Calculated properties

Within HSE06 on r2SCAN geometries, an O atom (bonded to 1 Ga and 3 Zn; 3.44 Å from the defect) at interstitial H (charge -1; as a hydroxyl; nearest metals Zn at 2.5 Å, Ga at 2.6 Å, Ga at 2.6 Å, Zn at 2.7 Å and Zn at 2.9 Å) in amorphous Ga-Zn oxide (Ga:Zn = 1:1) (remark: such values missed their lab check; a learned potential made the glass; metals trap two of the electrons) is found to have a ¹⁷O quadrupolar coupling constant C_Q of -2.86 MHz.
An O atom (neighbours Zn at 1.97 Å (which has 4 O), Zn at 2.01 Å (4 O), Zn at 2.01 Å (4 O), Zn at 2.10 Å (4 O); 2.02 Å from the defect) at an O vacancy (charge +2; the missing O was bonded to 4 Zn; nearest metals Zn at 1.9 Å, Zn at 2.0 Å, Zn at 2.1 Å, Zn at 2.9 Å and Zn at 3.3 Å) in indium zinc oxide (amorphous, 1 In per 5 Zn) was studied in r2SCAN ΔSCF (remark: not checked against measurements; a learned potential made the glass; without the cell's charged background, about 0.2 eV higher per unit of positive charge), where its O 1s XPS binding energy shift vs. the mean over O atoms in the defect-free film equals 0.45 eV.
Y interstitial in a-WSi2 (relaxed from the largest voids, mean over sites) was studied in RPBE on r2SCAN geometries (remark: the same calculation in r2SCAN missed its lab check; a learned potential made the glass; other atoms move most in some hops; single hops understate the barrier to diffusion), where its E_m of the easiest single hop equals 1.56 eV and its dissolution energy at the saddle point of the lowest-barrier hop, relative to bulk Y equals 0.50 eV.
Within GGA-PBEsol, vacancy-compensated Ba-doped Hf0.25Zr0.75O2 in the antipolar Pbca structure, 3.12% Ba on cation sites, 1.56% V_O on O sites (stress-free, one quasi-random Zr24Hf7BaO63 cell) (remark: not checked against measurements) is found to have a min(a_pc, b_pc, c_pc) of 5.018 angstrom, an intermediate axis length of the pseudocubic unit cell of 5.097 angstrom and a longest cell edge in the pseudocubic setting of 5.262 angstrom.